At the DD-PBE0 level, CaSnSe3 [Pnma, No. 62] shows a computed smallest direct gap of 0.728 eV.
According to HSE03, ordered Sc3Si0.5Ge0.5C [Fm-3m, No. 225] (+1.6% equibiaxial strain in (001)) (remark: without LO-TO splitting) has a maximum zone-center phonon frequency (no LO-TO splitting) of 609 cm⁻¹.
At the r2SCAN+SOC level, Rh3PtB4 [C222] (remark: doubtful: it includes the strain energy of another functional's geometry) shows a PtB–RhB mixing energy (I4/mmm endmembers as reference) of 25.76 meV per atom.
At the MS1 level, ordered Sn0.4Ge0.6Se0.4Te0.4S0.2 [Cm, No. 8] shows a computed E_g of 0.00 eV.
At the DFT-LDA level, MgLaNi2Bi2 [P-3m1] shows a formation energy per atom of -0.34 eV/atom.
According to HSE06 hybrid DFT, PbMgBiH [P4/nmm, No. 129] (at the lattice parameters of BaMgBiH) (remark: without LO-TO splitting) has a maximum zone-center phonon frequency (no LO-TO splitting) of 575 cm⁻¹.
According to PBE0-1/3+SOC, RbBrF2 [P63/mmc] has a computed smallest direct gap of 6.083 eV.
At the PET-OMat-S (machine-learned potential) level, ScZrCoZn [P4mm, No. 99] shows a volume per atom of 17.3 A^3/atom.